First-principles data

crystal, symmetry, functional, average distance from Na to its 12 nearest neighbors [angstrom]
KNaTaNbO6, Pmm2, DFT (PBE), 2.840